Computed values

Formula  Symmetry  Theory  Result
Cs5Te3  I4/m  r2SCAN+rVV10  −ΔE_rxn for O2 uptake 4.11 eV per molecule; gravimetric O2 uptake in the first step 9.2 %
full-Heusler Sr2AuBi  -  DFT-PBE  net magnetization 0.00 μB per atom
triclinic BaLaCoMnO6  P-1  r2SCAN+U  average volume per atom 12.2 Å³ per atom
orthorhombic BiPtTeCl  Pca21  r2SCAN+rVV10  net magnetization 0.00 μB per atom
tetragonal Gd2PdO4  I4/mmm  DFT-r2SCAN  maximum atomic magnetic moment μ_max 6.86 μ_B; magnetization 0.00 T; unsigned degree of spin polarisation at E_F 0.0 %; E(lowest non-FM order) − E(FM) -4 meV per magnetic atom
monoclinic KNa2BiF6  Pc  r2SCAN+rVV10  average volume per atom 13.5 Å³ per atom
monoclinic Sr2BiScO6  P21/c  DFT-PBE  formation enthalpy -2.42 eV/atom
hexagonal Ca3La3AlBi2  P-62m  DFT-r2SCAN  formation enthalpy -0.63 eV/atom